DFT results

Calculations on a neutral N vacancy (site 1 of 2) in Hf5CN4 [R-3m] (30-atom cell, from the pure elements) with PBEsol yield an E_f of 3.5 eV.
With LDA, we obtain for a neutral Cu interstitial defect in monoclinic In2Ga2AlP5 [Cm] (30-atom supercell, referenced to the pure elements) (remark: doubtful: it includes the strain energy of another functional's geometry) an E_f of 1.7 eV.
In the lab, Cu (fcc, Fm-3m) shows a vacancy formation energy of 1.24 eV (positron annihilation). With GFN1-xTB (tight binding), we obtain for a neutral monovacancy in hcp Cu (36-atom supercell, referenced to the pure elements) an E_f of 0.2 eV.
With vdW-DF-C09, we obtain for a neutral S vacancy (next to 3 Nb) in hexagonal NbWS4 [P-6m2] (24-atom supercell, referenced to the pure elements) (remark: doubtful: it includes the strain energy of another functional's geometry) an E_f of 3.1 eV.
With MACE-MPA-0 (machine-learned potential), we obtain for a neutral Li interstitial defect in trigonal Ti2Si3C5 [P3m1] (30-atom supercell, referenced to the pure elements) (remark: doubtful: the cells may differ in a second way, such as a distortion that only some of them made, so their differences needn't come from the stated change) an E_f of -0.4 eV.
Calculations on a neutral Ga vacancy (next to 4 As) in rhombohedral Ga2AsSb [R3m] (32-atom supercell, referenced to the pure elements) with PBEsol yield an E_f of 2.8 eV.
With LDA, we obtain for a neutral Se antisite on the Pb site (next to 6 Se) in rhombohedral Pb3CdSe2Te2 [R-3m] (32-atom supercell, referenced to the pure elements) an E_f of 2.0 eV.
Calculations on a neutral C vacancy (site 3 of 6) in trigonal SnSi5C6 [P3m1] (48-atom supercell, referenced to the pure elements) with MACE-MPA-0+D3(BJ) (machine-learned potential) yield an E_f of -0.7 eV.
With WC, we obtain for a neutral Si vacancy (next to 3 Mo, 5 Si and 2 W) in orthorhombic W2MoSi6 [Fmmm] (27-atom supercell, referenced to the pure elements) (remark: doubtful: it includes the strain energy of another functional's geometry) an E_f of 3.0 eV.
Calculations on a neutral Mo antisite on the W site (site 3 of 3) in trigonal W3MoS2Se6 [P3m1] (36-atom supercell, referenced to the pure elements) with PBEsol (remark: doubtful: it includes the strain energy of another functional's geometry) yield an E_f of -0.3 eV.
Calculations on a neutral Se vacancy (next to 3 Sb) in rhombohedral GeBiSbSe4 [R3m] (28-atom supercell, referenced to the pure elements) with PET-MAD-S 1.6 (machine-learned potential) (remark: doubtful: it includes the strain energy of another functional's geometry) yield an E_f of 1.6 eV.
With TPSS, we obtain for a neutral Ge vacancy in orthorhombic GeSi5 [Imm2] (supercell of 30 atoms, under germanium-rich conditions) (remark: doubtful: it includes the strain energy of another functional's geometry) an E_f of 3.4 eV.
With PET-OMat-S (machine-learned potential), we obtain for a neutral native Pd interstitial in hexagonal EuCoPdAl9 [P-6m2] (24-atom supercell, referenced to the pure elements) an E_f of -0.6 eV.
Calculations on a neutral Ti-on-Cu antisite in Ti2CuAl [Pmmm] (32-atom cell, from the pure elements) with PBEsol yield an E_f of 0.8 eV.
With PBE, we obtain for a neutral Sn vacancy (site 2 of 3) in SnSiC2 [P3m1] (36-atom cell, from the pure elements) (remark: doubtful: it includes the strain energy of another functional's geometry) an E_f of 5.2 eV.
With rVV10, we obtain for a neutral S vacancy (site 2 of 4) in monoclinic WMoS2Se2 [Pm] (24-atom supercell, referenced to the pure elements) an E_f of 3.3 eV.
Calculations on a neutral Cd vacancy (next to 3 S and 1 Te) in Cd2MgZnS3Te [Pm] (32-atom cell, from the pure elements) with PBE (remark: doubtful: it includes the strain energy of another functional's geometry) yield an E_f of 3.2 eV.
With PET-MAD-S 1.6 (machine-learned potential), we obtain for a neutral C vacancy (next to 1 Nb and 5 Ta) in TiTa3Nb2C3 [Cm] (27-atom cell, from the pure elements) an E_f of 2.7 eV.
With LDA, we obtain for a neutral Si vacancy in orthorhombic SiGe [Pmma] (-1.2% equibiaxial strain in (100) ∥ cubic {110}, supercell size: 32 atoms, μ at the Si-rich limit) (remark: doubtful: it includes the strain energy of another functional's geometry) an E_f of 3.6 eV.
With vdW-DF-cx, we obtain for a neutral O vacancy (site 8 of 8) in trigonal MgZnO2 [P3m1] (48-atom supercell, referenced to the pure elements) (remark: doubtful: it includes the strain energy of another functional's geometry) an E_f of 4.3 eV.
Calculations on a neutral Se vacancy (site 1 of 7) in trigonal InGa7Se7S [P3m1] (48-atom supercell, referenced to the pure elements) with PBE+D3(BJ) yield an E_f of 2.9 eV.
Calculations on a neutral B interstitial defect in rhombohedral TaNbCN [R3m] (28-atom supercell, referenced to the pure elements) with LDA yield an E_f of 3.7 eV.
With PBEsol, we obtain for a neutral As vacancy (site 5 of 5) in monoclinic InAl5PAs5 [Cm] (36-atom supercell, referenced to the pure elements) an E_f of 3.3 eV.
Calculations on a neutral Te vacancy (next to 3 Ge and 3 Te) in rhombohedral GeSb2Te4 [R-3m] (28-atom supercell, referenced to the pure elements) with optB88-vdW yield an E_f of 0.7 eV.